Calculated properties

1. rhombohedral PtK$_{4}$P$_{2}$ (R$\bar{3}$m): HSE12s (remark: doubtful: a missing or small moment may come from starting with too little spin, or none) density of electronic states g(E) within roughly 0.4 eV on either side of the Fermi level 0.619 states/eV per atom
2. ScCu2Al3 (P6/mmm): HSE06 density of electronic states g(E) within roughly 0.4 eV on either side of the Fermi level 0.201 states/eV per atom
3. hexagonal Zr$_{3}$O (P6$_{3}$22), $\mathrm{Zn_{Zr}}$ center, 1 in every 18 substituted: r2SCAN+SOC density of electronic states g(E) within roughly 0.4 eV on either side of the Fermi level 0.623 states/eV per atom
4. orthorhombic Co$_{5}$Fe$_{2}$Si (Pbam): HSE06 density of electronic states g(E) within roughly 0.4 eV on either side of the Fermi level 0.311 states/eV per atom, degree of spin polarisation around E$_{F}$ -27.13 %, maximum local spin moment 3.235 μ_B
5. L12 TiIr3 (Pm-3m), Cu substituting for Ir, 1 in 24: PBEsol density of electronic states g(E) within roughly 0.4 eV on either side of the Fermi level 0.699 states/eV per atom
6. tetragonal Ga$_{4}$Ba$_{9}$ (I4/m): HISS density of electronic states g(E) within roughly 0.4 eV on either side of the Fermi level 0.987 states/eV per atom
7. hexagonal In$_{3}$Ti$_{5}$ (P6$_{3}$/mcm), $\mathrm{Ga_{In}}$ center, 1 in every 12 substituted: r2SCAN+D3(BJ)-ATM density of electronic states g(E) within roughly 0.4 eV on either side of the Fermi level 1.059 states/eV per atom
8. orthorhombic AlGa$_{2}$N$_{2}$As (Imm2), $\mathrm{In_{Al}}$ center, 1 in every 5 substituted: PBEsol density of electronic states g(E) within roughly 0.4 eV on either side of the Fermi level 0.110 states/eV per atom
9. L12 Ni$_{3}$Ge, $\mathrm{Mo_{Ge}}$ center, doped with 11.1% molybdenum: mBEEF density of electronic states g(E) within roughly 0.4 eV on either side of the Fermi level 0.630 states/eV per atom
10. hexagonal Nb$_{3}$S$_{4}$ (P6$_{3}$/m), $\mathrm{Br_{S}}$ center (6-fold site), doped with 6.25% bromine: WC density of electronic states g(E) within roughly 0.4 eV on either side of the Fermi level 0.429 states/eV per atom
11. orthorhombic Co$_{4}$Rh$_{3}$Ru$_{5}$Mo$_{4}$ (Fmm2): PBEsol density of electronic states g(E) within roughly 0.4 eV on either side of the Fermi level 0.878 states/eV per atom, shear modulus (VRH average) 172.1 GPa, E$_{Hill}$ 435.0 GPa, maximum zone-centre vibrational frequency of the computational cell 268.6 cm^-1, alloy formation enthalpy from the Pmm2 parent compounds MoRu$_{2}$Co and MoRh$_{2}$Co -12.15 meV atom⁻¹, ν$_{VRH}$ 0.264
12. MgPd4Zn2Ga (P4/mmm): MGGAC density of electronic states g(E) within roughly 0.4 eV on either side of the Fermi level 0.304 states/eV per atom